Calculated properties

compound	system	theory	remark	Ea relative to separately adsorbed reactants [eV]
conversion of adsorbed MoCl₅ and adsorbed boron into adsorbed MoCl₄ and adsorbed BCl on Mo(321)	-	r²SCAN+rVV10//rev-vdW-DF2	the same calculation in rev-vdW-DF2 missed its lab check; the barrier may be far too high, as the path may not begin at the reactant's lowest pose; further bonds break past the saddle	1.35
reaction Ru(acac)* + H* → Ru* + Hacac* on Ru(10-11)	Hacac: acetylacetone (enol), acac: acetylacetonate	optB88-vdW//rev-vdW-DF2	the same calculation in rev-vdW-DF2 missed its lab check; close to its periodic image, so may depend on the cell's size; the saddle is only one stage's, and another may be higher; DFT didn't follow the whole path	1.62